We ran PBE+D3(BJ) on Br on the Se site (site 2 of 2) in ordered InTe0.25Se0.5S0.25 (P3m1) (1 in every 8 substituted) and found that its lattice constant a is 4.092 Å, its lattice constant c is 16.64 Å, its mean distance from the doped site to its 3 nearest neighbours is 2.848 Å and its change in volume per atom is 0.863 %.

When Sb on the Mg site (site 2 of 2) in Mg3B2S6 (Pnnm) (8.33% Sb-doped) is calculated with PBE, the lattice constant a is 5.718 Å, the lattice constant b is 6.840 Å, the lattice constant c is 10.60 Å, the mean distance from the doped site to its 6 nearest neighbours is 2.736 Å and the change in volume per atom is 1.373 %.

We ran PBE on Pd on the Cu site in ordered Be4CuMg0.5Cd0.5 (P-4m2) (1 in every 8 substituted) and found that its lattice constant a is 4.449 Å, its lattice constant c is 6.309 Å, its mean distance from the doped site to its 16 nearest neighbours is 2.645 Å and its change in volume per atom is 0.414 %.

We ran PBE+D3(BJ) on P on the Te site (site 2 of 2) in mitrofanovite Pt3Te4 (R-3m) (1 in every 16 substituted) and found that its lattice constant a is 3.979 Å, its lattice constant c is 34.74 Å, its mean distance from the doped site to its 3 nearest neighbours is 2.451 Å and its change in volume per atom is -1.419 %.